Calculated properties

compound; space group; case; method; WF [eV]
Cu4Mo(110) slab; I4/mmm, No. 139; film thickness 7.2 Å; DFT-r2SCAN; 4.41